{"compound": "LiSc2O3", "space_group": "Cmmm", "method": "r2SCAN", "phonon-limited resistivity at 300 K along the most conductive direction (r2SCAN) [uOhm cm]": 18.41, "resistivity anisotropy ρ_max/ρ_min (r2SCAN)": 1.53, "phonon-limited resistivity at 77 K from the Ziman formula (r2SCAN) [uOhm cm]": 1.10, "phonon-limited temperature coefficient of resistivity α (r2SCAN, 300 K) [% per K]": 0.463, "Drude momentum relaxation time at T = 300 K calculated with r²SCAN [fs]": 9.9, "plasma energy ħω_p (r2SCAN) [eV]": 4.58}
{"compound": "Y4TaN5", "space_group": "I4", "method": "r2SCAN", "phonon-limited resistivity at 300 K along the most conductive direction (r2SCAN) [uOhm cm]": 24.75, "resistivity anisotropy ρ_max/ρ_min (r2SCAN)": 1.16, "phonon-limited resistivity at 77 K from the Ziman formula (r2SCAN) [uOhm cm]": 2.51, "phonon-limited temperature coefficient of resistivity α (r2SCAN, 300 K) [% per K]": 0.439, "Drude momentum relaxation time at T = 300 K calculated with r²SCAN [fs]": 8.3, "plasma energy ħω_p (r2SCAN) [eV]": 4.66}
{"compound": "NaAuGe", "space_group": "Imm2", "method": "r2SCAN", "phonon-limited resistivity at 300 K along the most conductive direction (r2SCAN) [uOhm cm]": 12.44}
{"compound": "Zr4BN", "space_group": "I-4m2", "method": "r2SCAN", "phonon-limited resistivity at 300 K along the most conductive direction (r2SCAN) [uOhm cm]": 49.86, "resistivity anisotropy ρ_max/ρ_min (r2SCAN)": 1.60, "phonon-limited resistivity at 77 K from the Ziman formula (r2SCAN) [uOhm cm]": 7.32, "phonon-limited temperature coefficient of resistivity α (r2SCAN, 300 K) [% per K]": 0.407, "τ_Drude(300 K) [fs]": 7.59, "plasma energy ħω_p (r2SCAN) [eV]": 3.36}